Simulation summary

a neutral Ni atom interacting with a neutral Cu atom in vacuum (state: lowest found, energy reference: free atoms) was studied in scalar-relativistic MP2 (remark: not checked against measurements), where its interaction energy (1.5 Å apart) equals 5.920 eV, its interaction energy (1.6 Å apart) equals 2.892 eV, its interaction energy (1.8 Å apart) equals -0.463 eV and its interaction energy (2 Å apart) equals -1.731 eV. a neutral Co atom interacting with a neutral Bi atom in vacuum (lowest state found, head-on (180° c.m. scattering), c.m. energies) was studied in scalar-relativistic PBE0 (remark: not checked against measurements), where its distance of closest approach (at 1000 eV) equals 0.667 Å and its distance of closest approach (at 3000 eV) equals 0.4886 Å. An O atom (bonded to 4 Zn; 3.44 Å from the defect) at an O vacancy (charge 0; the missing O was bonded to 1 Ga and 2 Zn; nearest metals Ga at 1.6 Å, Zn at 1.7 Å, Zn at 2.4 Å, Zn at 2.8 Å and Zn at 2.8 Å) in amorphous oxide of Ga and Zn in the atomic ratio 1:5 was studied in DFT (r2SCAN) (remark: such values missed their lab check; a learned potential made the glass), where its quadrupole coupling C_Q of ¹⁷O equals -2.28 MHz and its field-gradient asymmetry η equals 0.61. gaseous IrMeF⁺ (singlet, rearranged, cation of: fluoro(methyl)iridium) was studied in PBE0-D3(BJ)//ωB97X-D3(BJ), where its electronic energy of the triplet relative to the singlet equals 0.58 eV. Within RPBE//r2SCAN+rVV10, the removal of one surface atom as GaCl3(g) on rearranged form of bare β-Ga2O3(010), after replacing 2.9 O per nm² by 2 Cl each (1.37 nm² cell) (remark: not checked against measurements; a rebuilt layer, which a real surface needn't reach; an upper bound) is found to have a removal energy (at the easiest site found, with any ligands taken from the surface) of 1.42 eV. An In atom (neighbours O at 2.02, 2.16, 2.20 and 2.38 Å; nearest metal In at 3.11 Å; 2.03 Å from the defect) with the most spin in its sphere at an O vacancy (charge +1; the missing O was bonded to 3 In and 1 Zn; nearest metals In at 1.6 Å, In at 2.0 Å, In at 2.8 Å, Zn at 2.8 Å and Zn at 3.3 Å) in low-density amorphous InGaZnO4 (5.24 g/cm³) was studied in DFT (r2SCAN) (remark: not checked against measurements; a learned potential made the glass; this method's Ga and In couplings were 30 to 70% too small in two measured radicals; the isotropic part lacks core polarization; this form is never the stable one in HSE06), where its isotropic ¹¹⁵In hyperfine coupling equals 1830 MHz, its principal ¹¹⁵In hyperfine value (smallest in size) equals 1764 MHz, its principal ¹¹⁵In hyperfine value (middle in size) equals 1766 MHz and its principal ¹¹⁵In hyperfine value (largest in size) equals 1960 MHz. the elementary step CH3NH2* + * → CH3NH* + H* on NbSi2(10-12) with Si termination was studied in r2SCAN+rVV10//rev-vdW-DF2 (remark: not checked against measurements; the surface itself rearranges), where its reaction energy (each species adsorbed separately) equals -0.83 eV. Within r2SCAN ΔSCF on HSE06 geometries, a Si atom (bonded to 4 C at 1.89 Å; 3.6 Å from the defect's centre; 5.7 Å into the 4H-SiC from the interface at the Si face (0001) of 4H-SiC) at interstitial H (charge -1; 2.5 Å into the 4H-SiC from the interface at the Si face (0001) of 4H-SiC) in a stack of SiO2 on 4H-SiC(0001) and (000-1) (remark: atoms' shifts narrowly missed their lab check; one small model of the interface; the frozen core made Si's shifts 12% too large in test molecules) is found to have a core-level Si 2p binding-energy shift (relative to the mean line inside the 4H-SiC without the defect) of -0.36 eV. solid Zn(C14H28N3OS)2 (C14H28N3OS has SMILES CC(C)N(C(=O)N=C([S-])N(C(C)C)C(C)C)C(C)C) (molecular P21 phase with a 2-formula-unit primitive cell) was studied in rev-vdW-DF2 (remark: this method missed its lab check on differences between like compounds; melting and decomposition are ignored; this method overstates metal-organics' vapor pressures, on average over tenfold; a very soft mode may overstate the entropy and pressure; this functional's sublimation energies depend on the pseudopotentials), where its log10 of the vapor pressure in Pa (25 °C) equals -11.4, its log10 of the vapor pressure in Pa (200 °C) equals 0.3, its log10 of the vapor pressure in Pa (250 °C) equals 2.2, its log10 of the vapor pressure in Pa (300 °C) equals 3.8 and its sublimation temperature at a vapor pressure of 1 Torr equals 521 K. LiRhAl2 (Fm-3m) was studied in PBEsol + Boltzmann transport (remark: the same calculation in r2SCAN missed its lab check), where its phonon-limited resistivity at 295 K equals 8.30 μΩ cm, its phonon-limited resistivity at 373 K equals 10.8 μΩ cm and its phonon-limited resistivity at 673 K equals 20.3 μΩ cm. interstitial H in non-crystalline In-Zn oxide of metal ratio In:Zn = 1:3 (N = 153 atoms, sample 5) was studied in DFT (r2SCAN) (remark: a learned potential made the glass; not checked against measurements; the RPA puts such levels lower in energy), where its transition level below conduction band (+1/-1, between each charge's most stable site, counting only the hydride at -1) equals -1.40 eV and its transition level below conduction band (+1/-1, between each charge's most stable site) equals -1.00 eV. Within B2GP-PLYP-D3(BJ)//ωB97X-D3(BJ), the gas-phase electron-impact dissociative ionization PdS + e⁻ → Pd⁺ + S + 2e⁻ (remark: not checked against measurements; includes a large, rough spin-orbit shift) is found to have a thermochemical threshold energy at 0 K of 11.04 eV. The point defect Zr_Al in InAl7N8 (Cm) (chemically ordered alloy, 4b site, 4 N neighbors, mean bond length 1.90 Å) was studied in DFT (r2SCAN), where its distance from the Zr atom to its nearest neighbour, N (charge 0) equals 2.07 Å and its displacement of the Zr atom from the lattice site (charge 0) equals 0.22 Å. a neutral Cu atom interacting with a neutral Zr atom in vacuum (best candidate found for the electronic ground state) was studied in scalar-relativistic r2SCAN, where its highest occupied orbital energy (0.25 Å apart) equals -4.61 eV, its highest occupied orbital energy (0.3 Å apart) equals -4.54 eV, its highest occupied orbital energy (0.35 Å apart) equals -3.19 eV, its highest occupied orbital energy (0.4 Å apart) equals -3.29 eV, its highest occupied orbital energy (0.45 Å apart) equals -2.68 eV and its highest occupied orbital energy (0.5 Å apart) equals -3.38 eV. The reaction Zr* + 4 F* + 3 Si(CH3)3(OCH3)(g) → Zr vacancy + ZrF(OCH3)3(g) + 3 SiF(CH3)3(g) at a top Zr atom (originally bonded to already come out onto the surface, 6.4 Å from its site, and has 6 F) on F-terminated m-ZrO2(-111) (18.0 F nm⁻²) (1.33 nm² supercell with the surface rebuilt) was studied in ωB97M-V//r2SCAN+rVV10 (remark: r2SCAN+rVV10 missed its lab check on which materials etch; the surface has many rebuilt forms, and lower ones may exist; the surface is metastable, as it has a lower form), where its overall reaction energy per atom removed equals 2.27 eV. An O atom (bonded to C) of intact adsorbed Mo(CO)6 on (-111)-oriented monoclinic HfO2 after surface hydroxylation (2.3 × 10¹⁴ terminal and 2.3 × 10¹⁴ bridging OH groups/cm²) (adsorbed at a surface density of 0.76 × 10¹⁴ per cm²) was studied in HSE06 ΔSCF on r2SCAN+rVV10 geometries (remark: not checked against measurements; a bond of the surface opens), where its core-level O 1s binding-energy shift (relative to O bonded to C in gaseous hexacarbonylmolybdenum) equals -1.77 eV. An O atom (in C5MoO5; bonded to C, and to W of the surface) of the adsorbed product of the step Mo(CO)6 → Mo(CO)5* + CO* on clean W(110) (adsorbed at a surface density of 0.88 × 10¹⁴ per cm²) was studied in RPBE ΔSCF on r2SCAN+rVV10 geometries (remark: not checked against measurements; the product may have lower forms), where its core-level O 1s binding-energy shift (relative to O bonded to C in gaseous hexacarbonylmolybdenum, after adding the adsorbate-free surface's work function) equals -4.13 eV. Within hybrid DFT (HSE06), the point defect N_i in diamond cubic Si (Fd-3m) (ground-state configuration in each charge state) is found to have a change in formation energy at a hydrostatic volume change of -1.5% (charge +1, Fermi level at the valence band top) of 56 meV, a change in formation energy at a hydrostatic volume change of +1.5% (charge +1, Fermi level at the valence band top) of -55 meV, a change in formation energy at -2% biaxial strain in the (001) plane in the most favourable orientation (charge +1, Fermi level at the valence band top) of -171 meV, a change in formation energy at +2% biaxial strain in the (001) plane in the most favourable orientation (charge +1, Fermi level at the valence band top) of -111 meV, a change in formation energy at -1% strain under uniaxial stress along [110] in the most favourable orientation (charge +1, Fermi level at the valence band top) of -65 meV and a change in formation energy at +1% strain under uniaxial stress along [110] in the most favourable orientation (charge +1, Fermi level at the valence band top) of -26 meV. An In atom (bonded to 5 O; to 6 O without the defect; 3.77 Å from the defect) at an O vacancy holding one H (charge -1; as H on metal; the missing O was bonded to 1 In and 2 Zn; nearest metals Zn at 1.9 Å, Zn at 2.2 Å, In at 2.4 Å, In at 2.8 Å and Zn at 3.1 Å) in amorphous phase of In-Ga-Zn-O with 2:1:3 cation stoichiometry was studied in DFT (r2SCAN) (remark: such values missed their lab check, which had only other elements; a learned potential made the glass; it may ionize in a larger cell; metals trap two of the electrons, and in HSE06 such forms are almost never as stable as charge +1), where its quadrupole coupling C_Q of ¹¹⁵In equals -212 MHz and its field-gradient asymmetry η equals 0.81. Within DFT (r2SCAN), an O atom (bonded to 2 In, 1 Ga and 1 Zn; to 2 In and 1 Ga without the defect; 3.60 Å from the defect) at interstitial H (charge +1; as a hydroxyl; nearest metals Zn at 2.4 Å, In at 2.6 Å, Ga at 2.6 Å, In at 2.7 Å and In at 2.8 Å) in amorphous phase of In-Ga-Zn-O with 10:1:1 cation stoichiometry (remark: not checked against measurements; a learned potential made the glass; without the cell's charged background, about 0.2 eV higher per unit of positive charge; with the core hole its sign may differ) is found to have an initial-state O 1s binding-energy shift (relative to its element's mean in the defect-free film) of 0.55 eV and an initial-state O 1s binding-energy shift (relative to the same atom without the defect) of 0.44 eV. Within hybrid DFT (HSE06), Al on Hf's site in a stack of monoclinic HfO2(010) between Mo(110) electrodes (2.9 Å from the electrode's outer plane at interface 1, at a site bonded to 1 Mo + 5 O, 9.4×10¹³ per cm²) (remark: one site in one model; includes another atom's leaving its site) is found to have a number of Bader electrons that the electrode gains from the defect of -0.47 and a Bader charge of the Al atom of 2.57 e. the gas-phase dissociative electron attachment e⁻ + MoCp(OMe) → MoCp⁻ + OCH3 was studied in B2GP-PLYP-D3(BJ)//ωB97X-D3(BJ) (remark: not checked against measurements), where its thermochemical threshold energy at 0 K equals 4.18 eV. Within RPBE, the Os2Al3-type Ru2Al3(110) / 8 Cl atoms per nm² / Os2Al3-type Ru2Al3(110) junction (listed from the bottom up, close-packed rows parallel) (remark: the same calculation in r2SCAN missed its lab check; an idealized interface; a small or negative work is unsure) is found to have a work of separation (at the weakest cut) of -0.07 J/m². GaN with the flat-layer hexagonal structure, held unbuckled (εxx = εyy = -1% referred to the wurtzite phase's (0001) plane) was studied in HSE06 on r2SCAN+rVV10 geometries (remark: not checked against measurements), where its highest filled level relative to the wurtzite film's (aligned at the anions) equals 0.00 eV and its lowest empty level relative to the wurtzite film's (aligned at the anions) equals 0.23 eV. An O atom (neighbours Ga at 1.87 Å (which has 4 O), Ga at 1.92 Å (3 O), In at 2.09 Å (5 O); 2.3 Å from the defect) at an O vacancy (charge 0; the missing O was bonded to 1 In, 1 Ga and 1 Zn; nearest metals Ga at 1.4 Å, Zn at 1.6 Å, In at 2.4 Å, Ga at 3.1 Å and In at 3.4 Å) in amorphous phase of In-Ga-Zn-O with 1:3:2 cation stoichiometry (broadening = 1 eV, energy calibrated to expt. ZnO peak) was studied in LAK with a full core hole on r2SCAN geometries (remark: not checked against measurements; a learned potential made the glass), where its peak cross-section of the O K-edge absorption (1st of 3 peaks) equals 1.03 Mb, its peak cross-section of the O K-edge absorption (2nd of 3 peaks) equals 0.70 Mb and its peak cross-section of the O K-edge absorption (3rd of 3 peaks) equals 0.41 Mb. Within r2SCAN+rVV10 with HSE06 band edges, the point defect Li_Mo in molybdenite (MoS2) (P6_3/mmc) (remark: a lower state may be missing) is found to have a transition level above valence band (-1/-2) of 0.95 eV and a transition level below conduction band (-1/-2) of 0.53 eV. Within HSE06 on r2SCAN geometries, an O vacancy (charge +1; the missing O was bonded to 2 In and 2 Ga; nearest metals Ga at 1.8 Å, Ga at 2.2 Å, In at 2.5 Å, In at 2.6 Å and In at 3.6 Å) in amorphous oxide of In and Ga in the atomic ratio 3:1 (remark: not checked against measurements; a learned potential made the glass; it may ionize in a larger cell; this form is never the stable one in HSE06) is found to have a standard deviation of the whole ESR pattern from In, Ga and H hyperfine splittings of 97.4 mT, a standard deviation of the whole ESR pattern from In, Ga and H hyperfine splittings (without the nucleus that adds most) of 28.3 mT and a participation ratio of the spin (as a share of a cell of about 180 atoms) of 0.029. the carbon-depositing step CH3CC* → CH3C* + C* on the (0001) face of ruthenium was studied in rev-vdW-DF2 (remark: not checked against measurements), where its reaction energy (each species adsorbed separately) equals -0.33 eV. Within DFT (r2SCAN), an In atom (bonded to 6 O; 3.16 Å from the defect) at interstitial H (charge +1; as a hydroxyl; nearest metals In at 2.6 Å, Zn at 2.6 Å, In at 2.7 Å, In at 3.1 Å and In at 3.2 Å) in amorphous oxide of In and Zn in the atomic ratio 2:1 (remark: not checked against measurements; a learned potential made the glass; includes a lasting rearrangement of the glass; without the cell's charged background, about 0.2 eV higher per unit of positive charge; with the core hole its sign may differ) is found to have an initial-state In 1s binding-energy shift (relative to its element's mean in the defect-free film) of 0.13 eV and an initial-state In 1s binding-energy shift (relative to the same atom without the defect) of 0.26 eV. Within r2SCAN+rVV10, antipolar orthorhombic (Pbca) ZrO2 with Y on 6.25% of the cation sites and compensating vacancies on 1.56% of the O sites (clamped to the polar phase's (111) plane at +3% biaxial strain, in its own lowest orientation, one quasi-random Zr30Y2O63 cell) is found to have a mean Bader charge of Y of 2.25 e, a mean Bader charge of Zr of 2.69 e and a mean Bader charge of O of -1.35 e. Within PBE0-D3(BJ) on r2SCAN+rVV10 geometries, one NH3 molecule in amorphous hydrogenated silicon with 10 at.% hydrogen content (simulated as H12Si108) (at the limiting aperture of a single model cell, centered 1.01 Å from the closest atom of the undeformed glass, with a nearest contact of 1.89 Å from diffusant N to network Si) (remark: not checked against measurements; a learned potential made the glass; bonds of the glass change; for the intact gas, which may also react with the glass; the gas only turns or shifts at the saddle; the barrier is only a lower bound for its path; a lower path may be missing; the top is approximate, as no saddle converged) is found to have a barrier to permeation (highest point of the easiest path through the glass, relative to the free gas) of 4.15 eV and a barrier to diffusion (highest point of the easiest path through the glass, relative to the lowest site) of 5.50 eV. The point defect In_C in 3C-SiC (q = +2, 2S = 3, no scattering by free electrons or holes) was studied in r2SCAN + T-matrix and Boltzmann transport (remark: this method missed its lab check on dopants that give free carriers; the defect's scattering is probably a little low; leaves out scattering by the defect's spin or reorientation; may not be converged in the phonon mesh; rough, as it's largely extrapolated to long waves), where its lattice thermal conductivity at 300 K (1e21 defects/cm³) equals 53.6 W/(m K).